Computed values

formula  case  method  remark  Arrhenius activation energy of molecular desorption (250 °C) [eV]  log10 of the rate constant of molecular desorption in s⁻¹ (150 °C)  log10 of the rate constant of molecular desorption in s⁻¹ (250 °C)  log10 of the rate constant of molecular desorption in s⁻¹ (350 °C)
amorphous SiO2 with 4.1 OH per nm²  bis(cyclopentadienyl)cobalt adsorbed on a full inhibitor layer of bis(dimethylamino)dimethylsilane (bound by SiMe2(NMe2)2 + H* → SiC4H12N* + C2H7N; 2.1 per nm²), less one molecule per cell,, 1.45 nm² cell  transition-state theory on HSE06-D3(BJ)//r2SCAN+rVV10  not checked against measurements; one patch of a glass that a learned potential made; the reference layer relaxed to a lower form; the slab has a lower form; with estimated vibrations  0.64  8.5  10.0  11.0